When B on Te's site in Bi3SbTe6 (space group R-3m) (an ordered alloy, on the 3a site with 6 Bi neighbours at a mean 3.26 Å) is calculated with r²SCAN+rVV10 with HSE06 band edges (remark: an unsure finite-size correction; unreliable, as a larger cell changes the relaxation energy greatly; this method missed its lab check on levels), the lattice relaxation energy for electron capture by the +5 charge state is 0.11 eV and the mean phonon energy ħω for electron capture at q = +5 is 11 meV. When Rh(CH2CHCH2)(a) → Rh(a) + CH2CHCH2(a) on the (100) face of rhodium is calculated with rev-vdW-DF2 (remark: this method missed its lab check; an earlier saddle may be higher), the barrier height from the adsorbed reactant to the transition state is 0.22 eV. We ran r²SCAN+rVV10 on the reaction N-Zr(NEtMe)3* + NH3 + NH3 → N-Zr(NH2)(NEtMe)2* + HNEtMe + NH3 (co-reactant's ligand exchange; following N-H* + Zr(NEtMe)4 → N-Zr(NEtMe)3* + HNEtMe; the grafted Zr is bonded to one NH and one NH2 of the surface) on β-Si3N4(0001) with 6.0 NH2 and 6.0 NH per nm² (1.50 nm² cell) (remark: charges from the smooth valence density) and found that its Bader charge on the reacting Zr atom in the transition state is 2.42 e. We ran LAK ΔSCF on r²SCAN geometries on a metal with a share of the trapped electrons at interstitial H (charge -1; with two electrons trapped on metals) in a-InGaZnO4 at a low density of 4.75 g/cm³ (remark: not checked against measurements; a learned potential made the glass; without the cell's charged background, about 0.2 eV higher per unit of positive charge; some sites may ionize in a larger cell; some sites aren't minima in HSE06; some sites include a lasting rearrangement of the glass; most sites are probably less stable than at charge +1) and found that its mean shift in Zn 2p core-electron binding energy (ΔCEBE) across 8 sites where the atom is zinc, measured from that element's average in the defect-free film is -0.17 eV, its Zn 2p binding energy minus its mean value in the defect-free film (minimum over 8 Zn sites) is -0.44 eV and its Zn 2p binding energy minus its mean over Zn atoms in the defect-free film, highest of 8 sites where the atom in question is Zn is 0.18 eV.